Calculated properties

formula	space group	system	theory	remark	axial ⁹¹Zr hyperfine coupling b (A∥ = a + 2b) [MHz]
HZO (HfZrO4)	Pc	La–Mg complex (La_Hf–Mg_Hf), polar orthorhombic phase, Hf and Zr in alternate (001) planes, charge 0, spin 1/2, about C1 symmetry, nucleus: Zr with 7 O at 2.05 to 2.27 Å, 2.09 Å from the atom with the most spin	r2SCAN on HSE06 geometries	a lower, rearranged state exists; the isotropic part lacks core polarization; in a test radical the isotropic part was over 25% off the all-electron value	0.48
monoclinic zirconium oxide	-	Al–C complex (Al_Zr–C_O), charge +2, spin 1/2, on the O site with 3 Zr at a mean 2.09 Å, about C1 symmetry, nucleus: Zr with 7 O at 2.08 to 2.30 Å, 3.21 Å from the atom with the most spin	PBEsol on HSE06 geometries	the isotropic part lacks core polarization	-2.73